| formula | method | remark | log10 of the forward rate constant in s⁻¹ (200 °C) | log10 of the forward rate constant in s⁻¹ (300 °C) | log10 of the forward rate constant in s⁻¹ (400 °C) | log10 of the backward rate constant in s⁻¹ (300 °C, per site at unit coverages) |
|---|---|---|---|---|---|---|
| the reaction SiBrCH3* → SiCH3* + Br* on Si-terminated NbSi2(10-12) | harmonic transition-state theory on optB88-vdW//rev-vdW-DF2 | the same calculation in rev-vdW-DF2 missed its lab check on barriers; the saddle has no imaginary mode on a rigid slab; the surface itself rearranges | 12.0 | 12.0 | 12.1 | 4.6 |